compound	space group	case	functional	remark	volume [Å³/atom]
Ag1 Cu1	P2_1/m	-	MACE-MPA-0 (machine-learned potential)	doubtful	15.1
CuAlTe2	R3m	-	LAK	-	29.0
Hf1 K2 O6 Po1	Fm-3m	-	AM05	-	14.2
Br4 Li2 Mg1	Cmmm	+0.8% [010] uniaxial strain	GGA-PBEsol	-	23.0